Calculated properties

Calculations on pentane-2,4-dionate on the Ru(101̄1) surface (1.59 nm² cell, acac: acetylacetonate) with rev-vdW-DF2 (remark: a forced packing, past saturation) yield a work function for an areal density of 4.4 adsorbates per nm² of 3.23 eV and a mean Bader charge per adsorbate at 4.4 per nm² of -0.73 e. With PBEsol on rescaled r2SCAN geometries, we obtain for a free-standing 1.74 nm thick (111) film of CoSi2 [Fm-3m] (17 atomic layers, both faces Si-terminated and cut 1.53 Å above the next Si layer) (remark: this method missed its lab check on elements' work functions) a WF of 5.62 eV. Calculations on Br-covered Ir(111) at a coverage of 7.9 Br atoms/nm², starting from the clean surface (0.76 nm² cell) with r2SCAN+rVV10 (remark: this method missed its lab check on level shifts) yield a work function (WF) of 5.47 eV and a ΔWF vs. unmodified surface of -0.17 eV. Calculations on initially bare Mo(100), after adsorbing 10.1 F per nm² (0.79 nm² cell) with r2SCAN+rVV10 (remark: r2SCAN+rVV10's magnetism here may be an artefact; this method missed its lab check on level shifts) yield a work function (WF) of 5.88 eV and a ΔWF vs. unmodified surface of 1.73 eV. With rev-vdW-DF2, we obtain for Mo₅Si₃(110)-Si surface carrying an atomic Br adlayer (1.01 nm² cell) (remark: the surface itself rearranges; at best metastable in rev-vdW-DF2) a work function for an areal density of 10.9 adsorbates per nm² of 5.45 eV and a mean Bader charge per adsorbate at 10.9 per nm² of -0.49 e. Calculations on a free-standing (100) nanofilm (thickness 3.93 nm) of Cu [Fm3̄m, cubic] (22 atomic layers) with PBEsol on rescaled r2SCAN geometries (remark: this method missed its lab check on elements' work functions) yield a WF of 4.64 eV. Calculations on F-covered Al(100) at a coverage of 12.6 F atoms/nm², starting from the clean surface (1.27 nm² cell) with r2SCAN+rVV10 (remark: a rebuilt layer, which a real surface needn't reach; this method missed its lab check on level shifts) yield a work function (WF) of 4.11 eV and a ΔWF vs. unmodified surface of -0.31 eV. Calculations on an adlayer of SiCl on W(110) (1.14 nm² cell) with rev-vdW-DF2 yield a work function for an areal density of 0.9 adsorbates per nm² of 5.24 eV, a mean Bader charge per adsorbate at 0.9 per nm² of -0.34 e, a work function for an areal density of 3.5 adsorbates per nm² of 5.61 eV, a mean Bader charge per adsorbate at 3.5 per nm² of -0.31 e, a work function for an areal density of 5.3 adsorbates per nm² of 5.49 eV and a mean Bader charge per adsorbate at 5.3 per nm² of -0.22 e.